Within hybrid DFT (HSE06), C15H11ClO2 (P-1, #2) is found to have a calculated minimum vertical gap between the valence and conduction bands of 3.73 eV and a bandgap calculated with spin–orbit coupling (SOC) of 3.66 eV. Sc2MgRh4Ga (P4/mmm, #123) was studied in DFT (r2SCAN) (remark: metallic, and in good metals electrons carry most of the heat), where its κel at room temperature from the Wiedemann–Franz relation equals 93 W/m·K, its ratio of bulk modulus to shear modulus equals 2.12, its longitudinal acoustic velocity equals 5.63 km s⁻¹, its transverse acoustic velocity equals 3.03 km s⁻¹, its average sound velocity equals 3.38 km s⁻¹, its Debye characteristic temperature equals 407 K and its amorphous limit of the lattice thermal conductivity equals 1.1 W/m·K. SbOF (Pnma, #62) was studied in DFT (r2SCAN), where its r2SCAN band gap before spin-orbit correction equals 3.36 eV. C2H3F2NO (P21/c, #14) was studied in r²SCAN+rVV10, where its electron band mass equals 1.90 m_0. Rb3Pb2PaO6 (P-3m1) was studied in r²SCAN shifted to the HSE06 gap, where its threshold energy for direct absorption of 1 per micrometer equals 3.92 eV, its calculated E_onset − Eg equals 0.16 eV, its threshold energy for direct absorption of 10 per micrometer equals 3.99 eV, its absorption coefficient at 589 nm from direct transitions equals 0.00 per μm and its ideal solar cell efficiency for a 0.5 μm thick absorber with direct absorption only equals 0.1 %. ScIrSn2 (Cmcm, #63) was studied in DFT (r2SCAN), where its Sc 3d partial density of states at the Fermi level per eV per Sc atom equals 0.81, its Ir 5d partial density of states at the Fermi level per eV per Ir atom equals 0.30, its Sn 5s partial density of states at the Fermi level per eV per Sn atom equals 0.036 and its Sn 5p partial density of states at the Fermi level per eV per Sn atom equals 0.14. Within DFT (r2SCAN), YPt2Zn4 (P42/mnm, #136) is found to have an absorption cross section per unit volume of a small sphere in water from 400 to 700 nm of 19 μm²/μm³ and an absorption cross section per unit volume of a small sphere in water from 700 to 1350 nm of 4.8 μm²/μm³. Within r²SCAN+rVV10, BiNi2Te2 (R-3m, #166) is found to have a reflectance dip wavelength of 600 nm and a reflectance at the dip of 56 %. Within DFT (r2SCAN), Th3NH5 (C2/c) is found to have a heat of formation of -0.9 eV atom⁻¹. Within DFT (r2SCAN), Ti4Zn3In (P4/mmm) is found to have a per-atom electron population of the occupied In(5p) states of 3.0 and a barycentre of the filled part of the In 5p band referenced to the Fermi energy of -2.86 eV. Within DFT (r2SCAN), Y6SnS5 (C2/m, #12) is found to have a N(EF) with SOC of 0.36 per eV per atom. Ca3SbO6 (R-3) was studied in DFT (r2SCAN), where its elastic stiffness constant C15 equals 0.6 GPa.